r2SCAN+rVV10 predicts that Hf₀.₅Zr₀.₅O₂ (tetragonal, P42/nmc, (100) orientation) between the Si-terminated (001) faces of two CoSi₂ electrodes shorted together (8 cation planes thick, ordered alloy, clamped to the polar phase's lattice, pseudocubic indices, fourfold axis in the plane along the polar phase's long axis, fluorite-type CoSi2 strained to fit the film, abrupt single-domain model, at the wider of its two interfaces) (remark: not checked against measurements; the electrode is strained by up to 5.1%; the film didn't stay uniform, so its phase and any polarization are only the starting ones; the film reconstructed here) has a distance along the interface normal from the film's last cations to the 1st electrode layer of 2.47 Å, a buckling of the interfacial electrode plane of 0.11 Å, a Q_Bader/A of the electrode's nearer half of 2.74 e/nm², an average net charge on the film's outermost oxygen atoms from Bader analysis of -1.49 e and a height of the film's outermost O atom relative to its last cation plane of 0.85 Å. r2SCAN+rVV10 predicts that a short-circuited Ru(0001)/Hf₀.₅Zr₀.₅O₂(111)/Ru(0001) capacitor with a polar Pca2_1 film (6 cation planes thick, ordered alloy, hcp Ru strained to fit the film, abrupt single-domain model, polarization counted from cubic fluorite, with 1/2 F added for each outermost cation at its top interface, polarized toward the top interface, at the interface that the polarization points away from) (remark: not checked against measurements) has a distance along the interface normal from the film's last cations to the 1st electrode layer of 2.90 Å, a buckling of the interfacial electrode plane of 0.15 Å, a Q_Bader/A of the electrode's nearer half of 1.43 e/nm², an average net charge on the film's outermost oxygen atoms from Bader analysis of -1.24 e and a height of the film's outermost O atom relative to its last cation plane of 0.99 Å. r2SCAN+rVV10 gives a short-circuited W(110)/Hf₀.₅Zr₀.₅O₂(001)/W(110) capacitor with a polar Pca2_1 film (8 cation planes thick, ordered alloy, bcc W strained to fit the film, abrupt single-domain model, polarization counted from cubic fluorite, with Y in place of all the outermost cations and 1/2 O removed for each outermost cation at its top interface, polarized toward the top interface, at the interface that the polarization points away from) (remark: not checked against measurements) a distance along the interface normal from the film's last cations to the 1st electrode layer of 2.77 Å, a buckling of the interfacial electrode plane of 0.23 Å, a Q_Bader/A of the electrode's nearer half of 3.13 e/nm², an average net charge on the film's outermost oxygen atoms from Bader analysis of -1.26 e and a height of the film's outermost O atom relative to its last cation plane of 1.46 Å. r2SCAN+rVV10 gives a shorted PbTiO₃-based FeCAP (P4mm phase, (001) orientation) with Pt(001) electrodes (17 cation planes thick, ending in PbO, fcc Pt strained to fit the film, abrupt single-domain model, with Ca in place of all the outermost cations at its top interface, polarized away from the top interface, at the interface that the polarization points away from) (remark: not checked against measurements) a distance along the interface normal from the film's last cations to the 1st electrode layer of 2.76 Å, a buckling of the interfacial electrode plane of 0.36 Å, a Q_Bader/A of the electrode's nearer half of 0.63 e/nm², an average net charge on the film's outermost oxygen atoms from Bader analysis of -1.08 e and a height of the film's outermost O atom relative to its last cation plane of 0.64 Å.